- amorphous In2O3, reaction In-O + H2O → In-OH + H-O of one molecule with one In-O bond, at one 2.07 Å bond picked for a low transition state and for a low product, with the attacked In bonded to 5 O, and the leaving O to 3 In at angles of 90° and 143° to the bond: transition-state theory on r2SCAN+rVV10 (remark: not checked against measurements; a learned potential made the glass; other bonds change too; the search is unsure in glasses with a metal; includes the molecule's move from another atom, where it may react more easily; rough, as the saddle's unstable mode wasn't resolved; the attacked bond doesn't fully break; a higher saddle may lie on the way; no tunnelling or back reaction) log10 of the rate constant in s⁻¹ from the pre-reaction complex at 400 °C 12.1, log10 of the rate constant in s⁻¹ from the pre-reaction complex at 900 °C 12.5